Calculated properties

Formula	System	Theory	Remark	Computed band center of the Se p-derived in-gap state above the valence band edge [eV]	Computed bottom of the Se p level in the gap, above the valence band edge [eV]	Computed top of the in-gap Se p band, measured from the valence band maximum [eV]	Electron filling of the selenium p level in the bandgap [%]	Projected weight on Se of the Se p-orbital gap state [%]
P63mc 4H-SiC with 6.25% Se occupancy of the Si sublattice (3.0×10²¹ cm⁻³)	neutral dopant in a periodic supercell, quasi-cubic site with 4 C neighbors, undoped r2SCAN lattice parameters, C_s site symmetry, without SOC	TASK on r2SCAN geometries	not checked against measurements; another form is close in energy, and other methods may prefer it	1.85	1.11	2.36	100	30
β-Ga2O3 (C2/m) with Se on 1.11% of the O sites (6.3×10²⁰ cm⁻³)	periodic array of neutral dopants, site beside 3 Ga (1 of them tetrahedral), at the undoped r2SCAN lattice, no spin-orbit coupling	TASK on r2SCAN geometries	not checked against measurements	0.74	0.63	0.85	100	37